Calculated properties

r2SCAN+rVV10 run on orthorhombic NiZrSe5 in No. 31 finished: highest magnetic moment on any atom = 1.19 Bohr magnetons, magnetization = 0.00 T, magnitude of the spin polarisation P at the Fermi energy = 0.00 %, energy by which FM order is favored over the best competing order = -130 meV per magnetic atom
r2SCAN meta-GGA run on monoclinic Rb4NaGeO3(NH)(NH2) in No. 15 finished: volume = 17 Å³ per atom
r2SCAN+U+rVV10 run on rhombohedral Bi2NiHfO6 in No. 166 finished: calculated Eg = 2.1 eV
r2SCAN+rVV10 run on Ni2TeS in P1 finished: ρ_calc = 6.76 g cm⁻³, decomposition energy (negative if stable) = 22 meV/atom, cohesive energy per atom = 4.20 eV atom⁻¹, density of states at the Fermi energy = 0.45 per eV per atom
r2SCAN+rVV10 run on Ge2Te in P-3m1 finished: formation energy = 0.1 eV atom⁻¹
r2SCAN meta-GGA run on Ti3CrC in P21/m finished: ρ_calc = 4.92 g cm⁻³, cohesive energy per atom = 5.43 eV atom⁻¹, density of states at the Fermi energy = 0.636 per eV per atom
r2SCAN+rVV10 run on monoclinic CoAl2Se4 in No. 14 finished: ρ_calc = 4.51 g cm⁻³, decomposition energy (negative if stable) = 10 meV/atom, cohesive energy per atom = 4.11 eV atom⁻¹
r2SCAN meta-GGA run on rhombohedral K2Tc(BO3)2 in No. 166 finished: highest magnetic moment on any atom = 1.71 Bohr magnetons, magnetization = 0.00 T, energy by which FM order is favored over the best competing order = -41.5 meV per magnetic atom